{"compound": "monoclinic Pb3ZnSTe2Se", "space_group": "Pm", "method": "WC", "mixing enthalpy with respect to Amm2 Pb3ZnSTe3 and Amm2 Pb3ZnSSe3 [meV per atom]": 12.36}